DFT results

compound, symmetry, case, theory, remark, energy of formation [eV]
Cd₃SSeTe, P3m1, "neutral Cd-site vacancy (VCd) (next to 3 S and 1 Te), 36-site supercell, all Δμ = 0 relative to the elemental phases", vdW-DF, doubtful: it includes the strain energy of another functional's geometry, 2.64
BN, Fmm2, "neutral N vacancy, 24-atom cell, N-rich", LDA, doubtful: it includes the strain energy of another functional's geometry, 8.76
ScInAl₂O₆, R3, "neutral In-site vacancy (VIn), 40-site supercell, all Δμ = 0 relative to the elemental phases", PBE, doubtful: it includes the strain energy of another functional's geometry, 7.36
ordered AlSb₀.₇₅P₀.₂₅, P4̄2m, "neutral antisite P on the Al sublattice (PAl), referenced to the elemental phases, 32 atoms per supercell, biaxial ε_∥ = -1% in (001)", PET-OMat-S (machine-learned potential), -, 1.70
MoNbS₂Se₂, P3m1, "neutral S-site vacancy (VS) (next to 3 Mo), 24-site supercell, all Δμ = 0 relative to the elemental phases", LDA, doubtful: it includes the strain energy of another functional's geometry, 4.12
CdO, F-43m, "neutral O vacancy, 32-atom cell, O-rich", MACE-MPA-0 (machine-learned potential), -, 2.63
Mn₃PtNi₂Sb₃, P3m1, "neutral Sb-site vacancy (VSb) (next to 6 Mn, 1 Ni and 3 Pt), 36-site supercell, all Δμ = 0 relative to the elemental phases", MACE-MPA-0 (machine-learned potential), -, 2.99
Ba₃Si₄, P4₂/mnm, "neutral Ba self-interstitial (Baᵢ), 28-atom simulation cell, Ba-rich chemical potentials", revTPSS, doubtful: it includes the strain energy of another functional's geometry, 2.08
rock-salt PbSe, Fm-3m, "neutral Se-on-Pb antisite, 32-atom cell, Pb-rich", PET-OMat-S (machine-learned potential), -, 3.70
cuprostibite (Cu₂Sb), -, "neutral Cu-site vacancy (VCu) (12-fold site), 24-atom simulation cell, Sb-rich chemical potentials", MACE-MPA-0 (machine-learned potential), -, 0.36
Y₂CeH₉, P3̄m1, "neutral H-site vacancy (VH) (next to 1 Ce, 10 H and 3 Y), 36-site supercell, all Δμ = 0 relative to the elemental phases", PET-OMat-S (machine-learned potential), -, -0.01
TaMoCN, P-6m2, "neutral Mo-on-Ta antisite (next to 6 N), 32-atom cell, from the pure elements", PBEsol, -, 0.83
CdZn₅Se₅Te, Cm, "neutral Zn-site vacancy (VZn) (site 3 of 5), 36-site supercell, all Δμ = 0 relative to the elemental phases", r2SCAN, -, 3.50
Li8SeS3, Pm-3m, "neutral S vacancy, 48-atom cell, from the pure elements", PBE+D3(BJ), doubtful: it includes the strain energy of another functional's geometry, 5.20
YSc3B8, P6/mmm, "neutral Sc vacancy, 24-atom cell, from the pure elements", PBEsol, -, 5.56
NaAgO, I4/mmm, "neutral antisite Ag on the Na sublattice (AgNa), 36-site supercell, all Δμ = 0 relative to the elemental phases", PET-OMat-S+D3(BJ) (machine-learned potential), -, 2.44
WTi₃N₄, P3̄m1, "neutral N-site vacancy (VN) (next to 6 Ti), 32-site supercell, all Δμ = 0 relative to the elemental phases", PET-OMat-S (machine-learned potential), -, 3.21
Zr4S2Se3Te3, P3m1, "neutral Zr vacancy (site 1 of 4), 48-atom cell, from the pure elements", r2SCAN, doubtful: it includes the strain energy of another functional's geometry, 4.63
La₂O₂S, C2/m, "neutral S-site vacancy (VS), referenced to the elemental phases, 30 atoms per supercell, biaxial ε_∥ = +1.2% in (101̄0)", PBEsol, -, 4.91
rock-salt TiN, Fm-3m, "neutral C interstitial, 32-atom cell, N-rich", PBE, -, 5.55
ordered ZrS₁.₅Te₀.₅, P3m1, "neutral Te-site vacancy (VTe), 24-site supercell, all Δμ = 0 relative to the elemental phases", PBE+D3(BJ), -, 2.75
diamond cubic Si, Fd-3m, "neutral Cu interstitial, 32-atom cell, from the pure elements", SevenNet-l3i5 (machine-learned potential), -, 1.19
ordered GaP₀.₂₅As₀.₇₅, Pmm2, "neutral As-site vacancy (VAs) (site 2 of 2), 32-site supercell, all Δμ = 0 relative to the elemental phases", PBE, doubtful: it includes the strain energy of another functional's geometry, 2.94
InGa2AlAs4, Pm, "neutral As vacancy (next to 3 Ga and 1 In), 32-atom cell, from the pure elements", PBE+D3(BJ), doubtful: it includes the strain energy of another functional's geometry, 2.58
B₂AsSb, R3m, "neutral B-site vacancy (VB) (next to 3 As and 1 Sb), 28-site supercell, all Δμ = 0 relative to the elemental phases", revPBE+D3(BJ), doubtful: it includes the strain energy of another functional's geometry, 1.72
Ga2AlN3, Imm2, "neutral Al-on-Ga antisite, 30-atom cell, from the pure elements", PBEsol, -, -1.74
Cd2MgS3, P3m1, "neutral S vacancy (next to 1 Cd and 3 Mg), 24-atom cell, from the pure elements", PBEsol+D3(BJ), doubtful: it includes the strain energy of another functional's geometry, 3.95
rock-salt ZnO, Fm-3m, "neutral O vacancy, 32-atom cell, Zn-rich", AM05, doubtful: it includes the strain energy of another functional's geometry, 1.59
BaPtSi₃, I4mm, "neutral Si-site vacancy (VSi) (5-fold site), 25-site supercell, all Δμ = 0 relative to the elemental phases", r2SCAN, -, 0.92
Si₆C₅Ge, Pmm2, "neutral C-site vacancy (VC) (site 1 of 3), 48-site supercell, all Δμ = 0 relative to the elemental phases", PET-MAD-S 1.6 (machine-learned potential), -, 3.78
BSb, -, "neutral Sb-site vacancy (VSb) in a sheet, 32-atom simulation cell, B-rich chemical potentials", PBE, doubtful: it includes the strain energy of another functional's geometry, 2.06
NiCuAl, P3m1, "neutral N at an interstitial site (Nᵢ), 27-site supercell, all Δμ = 0 relative to the elemental phases", r2SCAN, doubtful, 0.51